Formula, Symmetry, System, Theory, Remark, Result
Al-terminated Al3Ta(110) with an adlayer of Ta atoms, -, 1.4 nm² cell, rev-vdW-DF2, not checked against measurements; lies above a mixture of thinner and denser layers in rev-vdW-DF2, "mean formation energy per adsorbate (15.8 per nm², against Ta(s)) 0.73 eV"
gas-phase fragmentation of NbI4⁺ to I⁺ and neutral NbI3, -, -, ωB97M-V//ωB97X-D3(BJ), "not checked against measurements; includes a large, rough spin-orbit shift; unsure, as CCSD(T) disagrees", dissociation energy at 0 K 5.50 eV
peroxide-type STH defect (q = +2) in a-InGaZnO (In/Ga/Zn = 1/3/6), -, "on atoms within a few Å of an O site at the top of the valence band, originally bonded to Ga at 1.86 Å, Zn at 1.92 Å, In at 2.11 Å", r²SCAN, "a learned potential made the glass; not checked against measurements, and a related check on crystals missed; one site in one model; the holes would rather be in the valence band", transition level below conduction band (+2/0) 1.84 eV; transition level above valence band (+2/0) -0.37 eV
the gas-phase dissociative ionization e⁻ + HfCp2Me2 → HfCp2Me + CH3⁺ + 2 e⁻, -, -, r2SCAN-D4//ωB97X-D3(BJ), not checked against measurements, thermochemical threshold energy at 0 K 12.83 eV
the Σ3 (110)/(114)[1-10] asymmetric tilt grain boundary in bcc Mo, -, -, LAK + Landauer transport, the same calculation in r2SCAN missed its lab check, specific resistance 0.912 fΩ m²; mean electron reflection probability (incident from the (110) grain) 49.7 %; mean electron reflection probability (incident from the (114) grain) 52.7 %; Landauer conductance per area 0.5609 ×10¹⁵ S/m²
Σ11(995)/(-3 -3 13)[1-10] asymmetric tilt GB in fcc Al, -, -, GGA-PBEsol, not checked against measurements; a lower structure may exist, work of separation 1.83 J/m²
H–Si(110) (one Si–H bond per top-layer atom), -, "O atom (in C2H5O2; bonded to H and C) of reacted acetic acid (turned into C2H5O2 (with H from the slab, on Si)), coverage 0.80 per nm²", r2SCAN on r2SCAN+rVV10 geometries, other products may be lower, "Bader charge of O (ground state) -1.20 e; Bader charge of O (with the core hole, counting its charge) -0.73 e; adsorbate's gain of Bader electrons with the core hole (which overstates the charge transfer) 0.14"
gaseous c-C4H2F6⁻, -, "doublet, much stretched, anion of: 1,1,2,2,3,3-hexafluorocyclobutane", ωB97X-D3(BJ), the ion is at best metastable, shortest C-F distance 1.338 Å; shortest C-C distance 1.471 Å; shortest C-H distance 1.091 Å
gas-phase dissociative electron attachment e⁻ + GaHMe2 → GaHMe + CH3⁻, -, -, r2SCAN-D4//ωB97X-D3(BJ), not checked against measurements, thermochemical threshold energy at 0 K 3.11 eV
bare monoclinic WO3(001) substrate, -, "ordered monolayer of the phosphonic acid C12H11O3P (R-PO(OH)2 → RPO3H* + H*, R = biphenyl-4-yl, H* on a surface anion), 1.84 molecules per nm², 1 per cell", rev-vdW-DF2, "this kind of calculation missed its lab check; such changes were mostly too negative; protons moved, so the layer isn't quite the equation's product", "change in work function on coating (the step in the vacuum level, with no band bending) -1.09 eV"
the third transition state in the aqueous cleavage of the Ge-Si bond of Ge(SiH3)(OH)2-SiH3 (a cluster model of SiGe) by F⁻, -, "2 further explicit waters, etchant at 1 mol/L, associative path; at this point: H transfer", B3LYP-D4/C-PCM, -, Ge-Si distance (bond to the leaving group) 4.077 Å; magnitude of the imaginary frequency 1132 cm-1
supported Co_3 cluster on a single layer of WSe2, -, "lowest form found, unreacted with the surface", rev-vdW-DF2, the same calculation in r2SCAN+rVV10 missed its lab check; an atom lies within the surface; rests on an intact structure that is metastable against reacting with the surface, energy to detach one atom as an isolated adatom 0.56 eV
a-SiO2 with a surface OH coverage of 4.1 per nm², -, "reaction C5H13O2Si* + H2 → C5H14O2Si + H* at a full inhibitor layer of trimethoxy(propyl)silane (bound by Si(nPr)(OMe)3 + H* → SiC5H13O2* + CH4O; 2.8 per nm²), 1.45 nm² cell, gas at 10 Pa", transition-state theory on HSE06-D3(BJ)//r2SCAN+rVV10, r2SCAN+rVV10 missed its lab check on layers' densities and losses; one patch of a glass that a learned potential made; the loss may only thin the layer; the slab has a lower form, "log10 of the net rate per site in s⁻¹, ignoring competing reactions (150 °C) -29.0; log10 of the net rate per site in s⁻¹, ignoring competing reactions (250 °C) -23.1; log10 of the net rate per site in s⁻¹, ignoring competing reactions (350 °C) -19.0; log10 of the net rate per site in s⁻¹, ignoring competing reactions (450 °C) -16.1"
amorphous In-Ga-Zn oxide (In:Ga:Zn = 2:1:2), -, "O atom (bonded to 2 In, 1 Ga and 1 Zn; 3.39 Å from the defect) at an O vacancy holding one H (charge -1; as H on metal; the missing O was bonded to 1 In, 1 Ga and 2 Zn; nearest metals Ga at 1.5 Å, In at 1.9 Å, Zn at 2.2 Å, In at 3.0 Å and In at 3.6 Å)", HSE06 on r2SCAN geometries, "such values missed their lab check; a learned potential made the glass; metals trap two of the electrons, and in HSE06 such forms are almost never as stable as charge +1", quadrupole coupling C_Q of ¹⁷O -1.75 MHz
reaction Ti(CH3)2Cp2(g) + 2 SiH2Cl2(g) → TiSi2(s) + 12/5 CpH(g) + 4/5 H2(g) + 4 HCl(g), -, -, CCSD(T) with measured sublimation enthalpies and rev-vdW-DF2's formation energy of the solid, -, reaction enthalpy at 298 K 3.83 eV
a 3-atom In cluster on Ta(110), -, lowest heaped or upright form, r2SCAN+rVV10, -, shortest In-In distance within the cluster 2.81 Å; shortest distance to a surface Ta atom 2.75 Å; net Bader charge on the cluster -0.26 e; net Hirshfeld spin moment on the cluster 0.0 μB; adhesion energy against the free cluster frozen in this shape (positive if bound) 5.92 eV
clean Cu(111) surface, -, "reaction C4H10O3P* → C4H10O2P* + O* at a full inhibitor layer of butylphosphonic acid (bound by BuPO3H2 → PC4H10O3* + ½ H2; 5.4 per nm²), 1.48 nm² cell", transition-state theory on r2SCAN+rVV10, this method missed its lab check on layers' densities and losses; other bonds change too, "Arrhenius activation energy of the forward reaction (250 °C) 2.31 eV; log10 of the prefactor of the forward reaction in s⁻¹ (250 °C) 13.2; log10 of the rate constant of the forward reaction in s⁻¹ (250 °C) -9.1; log10 of the forward rate per site in s⁻¹, ignoring the reverse reaction (250 °C) -9.1"
alpha-aluminum(III) oxide, -, "Al-site Ga (Ga(Al)), charge -1, spin 1/2, about C3 symmetry, nucleus: Al with 6 O at 1.85 to 1.99 Å, 4.92 Å from the atom with the most spin, mean of 3 alike", r2SCAN on HSE06 geometries, this charge is never the stable one, quadrupole coupling eQVzz/h of ²⁷Al 2.13 MHz; net spin on the atom (in its Voronoi cell) 0.001 electrons
ScAl7N8, Cm, "B on N's site, an ordered alloy, on the 2a site with 4 Al neighbours at a mean 1.94 Å", DD-RSH-CAM, -, transition level above valence band (+4/+1) 2.25 eV; transition level below conduction band (+4/+1) 3.77 eV; transition level above valence band (+1/0) 2.56 eV; transition level below conduction band (+1/0) 3.46 eV; transition level above valence band (0/-1) 3.23 eV; transition level below conduction band (0/-1) 2.78 eV
rock salt Ga0.75Sc0.25N with Y on 16.7% of the cation sites, -, "stress-free, one quasi-random Ga28Sc12Y8N48 cell", r2SCAN+rVV10, -, volume per cation site 21.89 Å³
homogeneous gas reaction in which ScCl3 and Si2H6 swap ligands to yield ScHCl2 and SiH3SiH2Cl, -, -, ωB97X-D3(BJ), -, Sc-Cl distance (reacting bond in the first reactant) 2.27 Å; Sc-Cl Mayer bond order (reacting bond in the first reactant) 1.09; Hirshfeld charge on the Sc in the first reactant 0.70 e; Si-H distance (reacting bond in the second reactant) 1.49 Å; Si-H Mayer bond order (reacting bond in the second reactant) 0.95; Hirshfeld charge on the Si at the reaction site in the second reactant 0.2 e
ruthenium (0001) surface with a quarter monolayer of oxygen adsorbed at hcp sites in a (2×2) pattern, -, "reaction Ru(dmbd)(CO)3 → C9H9O3Ru* + H* (dissociative adsorption; dmbd = 2,3-dimethylbutadiene), 1.01 nm² cell", transition-state theory on r2SCAN+rVV10, this method missed its lab check on barriers; a higher saddle may lie on the way, "log10 of the rate constant of crossing the barrier in s⁻¹ (from the adsorbed state, 100 °C) -10.1; log10 of the rate constant of crossing the barrier in s⁻¹ (from the adsorbed state, 200 °C) -5.2; log10 of the rate constant of crossing the barrier in s⁻¹ (from the adsorbed state, 300 °C) -2.0; log10 of the rate constant of crossing the barrier in s⁻¹ (from the adsorbed state, 400 °C) 0.2"
polar orthorhombic Hf0.5Zr0.5O2 (space group Pca2_1) with 6.25% of the cations replaced by La and 6.25% by Ta, -, "(001) film at -2% biaxial strain, one quasi-random Hf14Zr14La2Ta2O64 cell, single domain, axis 1 the long one and 3 along the polarization as counted from fluorite", LDA, not checked against measurements, piezoelectric constant e33 -1.22 C/m²; piezoelectric constant e31 -0.67 C/m²; piezoelectric constant e32 -1.43 C/m²; piezoelectric constant e15 0.05 C/m²; piezoelectric constant e24 1.01 C/m²
phosphorus-doped oxide (PSG) with 1 P per 8 Si (Si32P4O74 cell), -, "reaction P-O + H2 → P-H + H-O of one molecule with one P-O bond, at one 1.55 Å bond picked as typical, with the attacked P bonded to 4 O, and the leaving O to 1 P and 1 Si at an angle of 145° to the bond", r2SCAN+rVV10, this method missed its lab check on reaction energies; the glass is a bond-switching model, "free energy of reaction (each gas at 1 bar, 25 °C) 0.98 eV; free energy of reaction (each gas at 1 bar, 400 °C) 1.45 eV; free energy of reaction (each gas at 1 bar, 900 °C) 2.07 eV"